Simulation summary

Compound; Symmetry; System; Theory; Remark; Formation energy [eV]
hexagonal potassium mercury arsenide KHgAs; No. 194; neutral H interstitial, 24-atom cell, from the pure elements; PBE+D3; doubtful: it includes the strain energy of another functional's geometry; 0.70
t-ZrO₂; -; neutral Zr vacancy, 24-atom cell, O-rich; SevenNet-l3i5 (machine-learned potential); -; 5.92
rhombohedral SiC; No. 160; neutral Li interstitial, under +2% of biaxial strain in the (111) plane, 54-atom cell, C-rich; rSCAN; doubtful: it includes the strain energy of another functional's geometry; 1.62
trigonal strontium magnesium hydride Sr₂MgH₆; No. 164; neutral H vacancy, 27-atom cell, from the pure elements; PBEsol; -; 1.25